Task: estimate the PBEsol result for a film, in (11-20) orientation, of AsNi (thickness ≈ 7 Å).
Answer: electronic density of states near the Fermi level (within about 0.2 eV) 0.630 states/eV per atom

Task: estimate the PBE result for the (110) face of AgAl2NiRu [I4mm, #107] (t_film = 6.3 Å).
Answer: electronic density of states near the Fermi level (within about 0.2 eV) 0.532 states/eV per atom

Task: estimate the BLYP result for the (010) face of Ge2NiPd [Pmc21, #26] (t_film = 18.0 Å).
Answer: electronic density of states near the Fermi level (within about 0.2 eV) 0.422 states/eV per atom

Task: estimate the LDA result for the (010) face of CuMg2 [Fddd, #70] (t_film = 8.9 Å) (remark: doubtful).
Answer: electronic density of states near the Fermi level (within about 0.2 eV) 0.379 states/eV per atom

Q: What does r2SCAN give for the (0001) surface of Hg3Li [P63/mmc] (7.2 Å film) (remark: doubtful)?
A: The electronic density of states near the Fermi level (within about 0.2 eV) is 0.588 states/eV per atom.

Task: estimate the r2SCAN result for the (110) surface of Si2CGe [Pmn21] (9.2 Å film).
Answer: electronic density of states near the Fermi level (within about 0.2 eV) 0.179 states/eV per atom

Task: estimate the optB88-vdW result for the (110) face of Ge2HfSi2Ti [F222, #22] (t_film = 8.6 Å).
Answer: electronic density of states near the Fermi level (within about 0.2 eV) 0.611 states/eV per atom

Q: What does LDA give for the (100) face of MoN2Ti3 [Imm2, #44] (t_film = 4.1 Å)?
A: The electronic density of states near the Fermi level (within about 0.2 eV) is 0.808 states/eV per atom.

Q: What does PBE give for the (10-10) face of CNTi2 [R-3m, #166] (t_film = 4.4 Å)?
A: The electronic density of states near the Fermi level (within about 0.2 eV) is 0.768 states/eV per atom.

Q: What does PBE+D2 give for YTe [P63/mmc]?
A: The electronic density of states near the Fermi level (within about 0.2 eV) is 0.741 states/eV per atom.

Task: estimate the PBE result for the (100) surface of Ni2GeSi [Pmn21] (10.2 Å film).
Answer: electronic density of states near the Fermi level (within about 0.2 eV) 0.393 states/eV per atom

Q: What does PBE give for a (001) film of TiGeSi (about 9 Å thick (on the ordered crystal's own axes), with Pd for the outermost Ge)?
A: The electronic density of states near the Fermi level (within about 0.2 eV) is 0.652 states/eV per atom.

Task: estimate the WC result for CdPbTe2 [R-3m, #166].
Answer: electronic density of states near the Fermi level (within about 0.2 eV) 0.150 states/eV per atom and average Fermi velocity 5.151 10⁵ m/s

Q: What does AM05 give for the (100) face of HfNZr [Cmmm, #65] (t_film = 7.5 Å)?
A: The electronic density of states near the Fermi level (within about 0.2 eV) is 0.748 states/eV per atom.

Q: What does WC give for the (010) face of PdSi2Ti [P21/m, #11] (t_film = 3.5 Å)?
A: The electronic density of states near the Fermi level (within about 0.2 eV) is 0.812 states/eV per atom.

Task: estimate the r2SCAN result for FeB-type HfSi [Pnma].
Answer: electronic density of states near the Fermi level (within about 0.2 eV) 0.199 states/eV per atom

Q: What does r2SCAN+rVV10 give for the (100) surface of Co3Ni2Si10 [C2/m] (10.9 Å film)?
A: The electronic density of states near the Fermi level (within about 0.2 eV) is 0.350 states/eV per atom.

Task: estimate the PBE result for AsSbSiZn [R3m, #160].
Answer: electronic density of states near the Fermi level (within about 0.2 eV) 0.050 states/eV per atom

Q: What does PBEsol give for the (100) face of Ge2NiTi [Pmn21, #31] (t_film = 5.8 Å)?
A: The electronic density of states near the Fermi level (within about 0.2 eV) is 0.801 states/eV per atom.

Q: What does RPBE give for the (110) face of CoNiPd2 [Pmm2, #25] (t_film = 4.3 Å)?
A: The electronic density of states near the Fermi level (within about 0.2 eV) is 1.191 states/eV per atom, the spin polarization near the Fermi level is -70.58 % and the highest spin moment of any atom is 2.013 μ_B.

Q: What does r2SCAN give for the (0001) surface of Ag3As [P63/mmc] (4.8 Å film)?
A: The electronic density of states near the Fermi level (within about 0.2 eV) is 0.298 states/eV per atom.

Task: estimate the r2SCAN result for TiPtSe3Te [Cm].
Answer: electronic density of states near the Fermi level (within about 0.2 eV) 0.220 states/eV per atom

Q: What does PBE give for the (100) face of Au3Bi [Pmmn, #59] (t_film = 7.0 Å)?
A: The electronic density of states near the Fermi level (within about 0.2 eV) is 0.440 states/eV per atom.

Q: What does LDA give for the (001) surface of WMo2 [Cmcm] (6.7 Å film) (remark: doubtful)?
A: The electronic density of states near the Fermi level (within about 0.2 eV) is 0.895 states/eV per atom.